Simulation summary

Crystal	Symmetry	Case	Functional	Remark	Mean outward shift of the defect site's first shell of neighbours [Å]	Largest shift of a host atom [Å]
Sr3SeTe2	P-3m1	neutral Sr vacancy (next to 3 Se and 3 Te), 24-atom cell	r²SCAN	-	0.084	0.156
full-Heusler TiMn2Al	-	neutral antisite Ti on the Al sublattice, simulation box of 32 atoms	r²SCAN	doubtful	-0.026	0.046
tetragonal Ca2Ni3P4	P-4m2, #115	neutral Ni vacancy defect (site 2 of 3), simulation box of 36 atoms	r²SCAN	-	0.004	0.058
tetragonal Ta4Nb3W	P4/mmm, #123	neutral W vacancy defect, simulation box of 32 atoms	r²SCAN	-	-0.019	0.039
cubic HfTaFe4	F-43m, #216	neutral antisite Ta on the Fe sublattice, simulation box of 24 atoms	r²SCAN	-	0.059	0.062
TiAl2	I41/amd	neutral Al vacancy (next to 8 Al and 4 Ti), 24-atom cell	r²SCAN	-	-0.005	0.068
SrCo3B2	P6/mmm	neutral B vacancy, 36-atom cell	r²SCAN	-	0.071	0.088
In4AsSb3	Pm	neutral Sb vacancy (site 3 of 3), 32-atom cell	r²SCAN	-	-0.260	0.917